First-principles data

Calculations on La/F co-substituted tetragonal Hf0.5Zr0.5O2 of space group P42/nmc, with La on 6.25% of cation sites and F on 3.12% of anion sites (fully relaxed, single Hf15Zr15La2O62F2 SQS) with HSE06 on r2SCAN+rVV10 geometries (remark: not checked against measurements) yield a computed band gap (counting any defect levels) of 5.91 eV.

Calculations on Ca on Hf's site in monoclinic HfO2 in P21/c (charge -2) with DFT (PBEsol) yield an on-site force constant of Ca along the softest direction of 12.0 eV/Å², an on-site IFC of Ca (intermediate axis) of 14.2 eV/Å² and a Ca self-force constant along the stiffest principal axis of 15.2 eV/Å².

Calculations on solid Ga2(C7H13N2)2(Me)4 (C7H13N2 has SMILES CC(C)[N-]C1=NCCC1) (hypothetical P21/c molecular crystal with 2 formula units in the primitive cell, packing taken from the Al analog) with r2SCAN+rVV10//rev-vdW-DF2 (remark: the same calculation in rev-vdW-DF2 missed its lab check on differences between like compounds; melting and decomposition are ignored) yield a decadic logarithm of the saturation pressure p_sat in Pa at 25 °C of -2.5, a decadic logarithm of the saturation pressure p_sat in Pa at 75 °C of 0.5, a decadic logarithm of the saturation pressure p_sat in Pa at 125 °C of 2.8 and a temperature for a sublimation pressure of 1 Torr of 382 K.

With r2SCAN+rVV10//rev-vdW-DF2, we obtain for H loss from cyclo[CCCH2CH2CCHCH2CH]* to the surface, giving cyclo[CCCH2CH2CCCH2CH]* + H*, on Rh(211) (remark: not checked against measurements; the slab's lower magnetic state isn't used) a reaction energy for separately adsorbed reactants and products of -0.75 eV.

Calculations on an isolated neutral B–Ir atom pair (lowest electronic state found, head-on collision, vs. center-of-mass energy) with scalar-relativistic Hartree-Fock (remark: not checked against measurements; lacks spin-orbit coupling, which matters here) yield a minimum approach distance at an energy of 1 eV of 1.425 angstrom, a minimum approach distance at an energy of 3 eV of 1.361 angstrom, a minimum approach distance at an energy of 10 eV of 1.220 angstrom, a minimum approach distance at an energy of 30 eV of 1.045 angstrom, a minimum approach distance at an energy of 100 eV of 0.827 angstrom and a minimum approach distance at an energy of 300 eV of 0.621 angstrom.

Calculations on NH3 on the (101) surface of α-cristobalite SiO2 carrying 4.9 Si–CH3 groups per nm² (0.61 intact molecules per nm²) with rev-vdW-DF2//r2SCAN+rVV10 (remark: not checked against measurements) yield an adsorption energy (negative if bound) of -0.21 eV.

With HSE06 hybrid DFT, we obtain for a titanium-for-aluminum substitution (Ti_Al) in wurtzite aluminium nitride in P63mc (lowest-energy configuration for each charge state) (remark: not checked against measurements) a relaxation volume ΔV_rel of the 0 charge state of 4.8 Å³, a biaxial strain coefficient of the formation energy, (001) plane, tensile strain positive, charge state q = 0 of -143 meV/%, a rate of change of the formation energy with uniaxial-stress tensile strain along [100], q = 0, lowest value over orientations of -56 meV/% and a strain derivative of the defect formation energy for uniaxial stress along [100] (tensile strain positive), charge state 0, maximum over defect orientations of -39 meV/%.

Calculations on a tin-for-tungsten substitution (Sn_W) in 2H-tungsten(IV) selenide with DD-RSH-CAM (remark: a charge may not be stable) yield a donor level (+/0) above E_v of 0.07 eV and a donor level (+/0) below E_c of 1.44 eV.

With r2SCAN on PBEsol geometries, we obtain for LuSi in amorphous form (formed by rapid cooling of the melt) (remark: a learned potential made the glass) an approximate fractional Lu character of the projected DOS at ε_F of 85 % and an approximate fractional Si character of the projected DOS at ε_F of 15 %.

With RPBE//rev-vdW-DF2, we obtain for D0a Cu3Al an enthalpy of formation at 298 K (harmonic approximation) of -0.186 eV atom⁻¹.

With DFT (PBEsol), we obtain for randomly distributed Si vacancies in hexagonal Pd2Si (dipalladium silicide) in P-62m (5.8 defects per 100 lattice sites, i.e. 17% of the Si sublattice) (remark: part may come from the host's own distortion; many defects may have changed form on relaxing; a cell changed shape, which a film might not allow) an RMS atomic displacement from lattice sites of 0.25 angstrom and a largest principal strain against the perfect crystal at equal volume (in any cell, uncertain by up to 2 points) of 3.3 %.

Calculations on an isolated neutral Na–Br atom pair (lowest-lying state found, measured from the free-atom dissociation limit) with scalar-relativistic Hartree-Fock (remark: not checked against measurements) yield an interaction energy at a separation of 0.2 Å of 7409.4 eV, an interaction energy at a separation of 0.25 Å of 4676.9 eV, an interaction energy at a separation of 0.3 Å of 3068.9 eV, an interaction energy at a separation of 0.35 Å of 2085.3 eV, an interaction energy at a separation of 0.4 Å of 1465.9 eV and an interaction energy at a separation of 0.45 Å of 1065.7 eV.

Calculations on the N_O defect in a-In-Ga-O (In/Ga = 1/2) (mean over 5 sites with 3 Ga around the defect's anion, Fermi level at the conduction band minimum, against ½N2 and ½O2) with HSE06 hybrid DFT (remark: a learned potential made the glass; not checked against measurements, and a related check on crystals missed; a single hole may be bound too weakly) yield an energy of formation for charge state 0 of 4.57 eV.

Calculations on AlMe2Cl adsorbed on fluorinated monoclinic ZrO2(001), with 7.5 bridging F per nm² (coverage 0.93 per nm², intact) with r2SCAN+rVV10 yield a surface preparation energy (distortion to the adsorption geometry) of 0.51 eV, a deformation energy of the adsorbate of 0.64 eV, a ΔE_int of the deformed adsorbate and slab of -3.18 eV and a nonlocal dispersion contribution to the adsorption energy of -0.39 eV.

Calculations on wurtzite GaN alloyed with Sc at 25% of cation sites, with Sc filling contiguous (0001) planes in turn (relaxed lattice, Ga36Sc12N48 simulation cell, single ferroelectric domain) with HSE06 hybrid DFT (remark: not checked against measurements) yield a stiffness coefficient C11 of 316 GPa, a stiffness coefficient C12 of 121 GPa, a stiffness coefficient C13 of 107 GPa, a stiffness coefficient C33 of 322 GPa and a stiffness coefficient C44 of 60 GPa.

Calculations on Ti substituting for Si at the 90° Si-core basal Shockley partial in hexagonal SiC (carborundum) in P63mc (4H polytype, Burgers vector 1/3⟨1-100⟩, line along ⟨11-20⟩, glide plane (0001), core structure: glide set, with the single-period reconstruction, one defect per 12.3 Å of line) with r2SCAN meta-GGA (remark: not checked against measurements) yield a charge transition level ε(+2/+1) at the dislocation core, relative to the bulk VBM of 0.61 eV and a charge transition level ε(+1/0) at the dislocation core, relative to the bulk VBM of 0.91 eV.

Calculations on an antiparallel heterobilayer of SnSe2 on ZrSe2 undergoing interlayer sliding from AbC AcB to AbC BaC (bottom-up stacking notation, uppercase anions, strained into a commensurate 1×1 cell) with DFT-LDA (remark: not checked against measurements) yield a peak interlayer shear stress (out of AbC AcB stacking) of 476 MPa.

With r2SCAN on HSE06 geometries, we obtain for the vacancy–hydrogen complex (V_Ga–H_i) in zinc-blende gallium monoarsenide (charge 0, spin 1, about Cs symmetry, nucleus: As with 3 Ga at 2.44 to 2.47 Å, 3.68 Å from the atom with the most spin) (remark: the ground state is unsure; rough, as it's sensitive to the k-mesh) an arsenic-75 quadrupolar coupling constant C_Q of 32.3 MHz.

Calculations on Cu on Ga's site in wurtzite GaN in P63mc (charge 0, spin 1, about Cs symmetry, nucleus: Ga with 4 N at 1.91 to 1.95 Å, 3.22 Å from the atom with the most spin, mean of 2 alike) with HSE06 hybrid DFT (remark: the isotropic part lacks core polarization) yield a gallium-69 hyperfine parameter along the principal axis of weakest coupling of -7.97 MHz, a gallium-69 hyperfine parameter along the principal axis of second-strongest coupling of -9.82 MHz and a gallium-69 hyperfine parameter along the principal axis of strongest coupling of -10.1 MHz.

With rev-vdW-DF2, we obtain for the loss of one O atom from adsorbed MoOF3 to the Mo(321) surface, leaving MoF3* and O* (remark: this method missed its lab check) an activation energy (E_a) relative to the adsorbed reactant state of 0.66 eV.

Calculations on EtSH adsorbed on TiN(111), with a full layer of O in the places of the next N, and H on one O in three (1.08 intact molecules per nm²) with RPA@PBEsol//r2SCAN+rVV10 (remark: not checked against measurements; an idealized termination) yield an adsorption energy (negative if bound) of -0.56 eV.

With optB86b-vdW, we obtain for an antiparallel bilayer of SnS2 sliding from AbC AcB to AbC BaC stacking (at +2% biaxial strain, sites lettered from the bottom, anions in capitals) (remark: the same calculation in r2SCAN+rVV10 missed its lab check; sensitive to the choice of valence shells) a width of a shear domain wall in the Frenkel–Kontorova model of 3.13 nm.

Calculations on the boron–vacancy complex (B_Ge–V_Si) in zinc-blende SiGe in F-43m (an ordered alloy, charge 0, spin 1/2, about Cs symmetry, nucleus: Si with 4 Ge at 2.40 to 2.41 Å, 2.4 Å from the atom with the most spin, mean of 2 alike) with HSE06 hybrid DFT (remark: the isotropic part lacks core polarization) yield a ²⁹Si isotropic hyperfine coupling constant of -8.00 MHz and a ²⁹Si anisotropic hyperfine parameter b (with A∥ = a + 2b) of -4.23 MHz.

With ωB97M-V//ωB97X-D3(BJ), we obtain for gaseous RuMeF3⁺ (doublet, rearranged, cation of: trifluoro(methyl)ruthenium) (remark: a ground state's spin is unsure; spin-contaminated; lacks the spin-orbit correction) an electronic energy of the quartet relative to the doublet of 0.44 eV.